{"compound": "Ca2MgWO6", "space_group": "P21/c", "system": "Mg on W's site", "method": "r2SCAN with HSE06 band edges", "remark": "further charges may be stable", "unpaired electrons (charge -2)": 2, "unpaired electrons (charge -3)": 1, "unpaired electrons (charge -4)": 0.00}
{"compound": "Y5Ir3(110) surface", "space_group": "P4/ncc", "system": "terminated by half a layer of Y, with Ir beneath and, on the other side, terminated by half a layer of Y, with Y2Ir2 beneath", "method": "r2SCAN", "mean surface energy [J/m²]": 1.36, "mean tensile surface stress averaged over directions [N/m]": 0.6}
{"compound": "AgCuAl2Te4", "space_group": "I-4", "system": "Mn-on-Cu substitution", "method": "r2SCAN+rVV10 with HSE06 band edges", "unpaired electrons (charge +1)": 5, "unpaired electrons (charge 0)": 4}
{"compound": "thortveitite-type Mn2P2O7(010) surface", "space_group": "C2/m", "system": "Mn-terminated, with 2 O beneath, from the bulk band edges", "method": "HSE06", "ionization potential [eV]": 6.45}
{"compound": "LaAlSi2", "space_group": "P-3m1", "system": "(10-12) surface, ending in Al over LaSi2", "method": "r2SCAN", "outer atoms move out from slab middle (Al) [Å]": -0.38}
{"compound": "CaIrZn3(100) surface", "space_group": "P4/nmm", "system": "terminated by half a layer of Zn, with CaIrZn beneath", "method": "r2SCAN", "tensile surface stress averaged over directions [N/m]": 1.3}
{"compound": "ZnSO4", "space_group": "Pnma", "system": "neutral Zn-site vacancy, Zn-rich", "method": "r2SCAN", "unrelaxed formation energy [eV]": 7.65, "change of net moment [μB]": 0.0}
{"compound": "wurtzite BeO", "space_group": "P63mc", "system": "Cu on Be's site", "method": "HSE06", "transition level above valence band (+1/0) [eV]": 1.06, "transition level below conduction band (+1/0) [eV]": 8.52, "transition level above valence band (0/-1) [eV]": 4.13, "transition level below conduction band (0/-1) [eV]": 5.45, "transition level above valence band (-1/-3) [eV]": 9.35, "transition level below conduction band (-1/-3) [eV]": 0.23}
{"compound": "BaCoO2(01-12) surface", "space_group": "P3121", "system": "O-terminated, with O and Co beneath, from the bulk band edges", "method": "r2SCAN+U", "ionization potential [eV]": 4.16}
{"compound": "4H-SiC", "system": "Ni-on-C substitution, crystallographic site 2a located at 0, 0, 0.19", "method": "r2SCAN with HSE06 band edges", "unpaired electrons (charge +2)": 0.00, "unpaired electrons (charge +1)": 1}
{"compound": "ordered MgSiAs1.5P0.5", "space_group": "C2", "system": "O-on-As substitution, crystallographic site 2a located at 0, 0.7, 0", "method": "HSE06", "transition level above valence band (+1/0) [eV]": 1.02, "transition level below conduction band (+1/0) [eV]": 0.82, "transition level above valence band (0/-1) [eV]": 1.04, "transition level below conduction band (0/-1) [eV]": 0.79}
{"compound": "baddeleyite-type HfO2", "system": "Ba-on-Hf substitution paired with a Nb-on-Hf substitution", "method": "HSE06", "remark": "the host may rearrange around Ba_Hf(0)", "binding energy (positive if they attract) (between neutral defects) [eV]": 2.70}